Calculated properties

H-covered Si0.5Ge0.5(001)-2×1, strained to the lattice of Si (−2.0%), reaction Si2H6(g) + H* → SiH3* + SiH4(g) (exchange with a surface group; the molecule's Si atom gives one of its own H atoms to the leaving group, and takes the surface's) at a surface Si atom, 2.36 nm² cell by transition-state theory on ωB97M-V//r2SCAN+rVV10 (remark: not checked against measurements; one random arrangement of the alloy) -> log10 of the surface reaction rate constant in s⁻¹, starting from the adsorbed state, at 800 °C 3.9, log10 of the surface reaction rate constant in s⁻¹, starting from the adsorbed state, at 1000 °C 5.3